r²SCAN+rVV10 gives In2ZnGeN4 (I-4) a B0 of 164 GPa.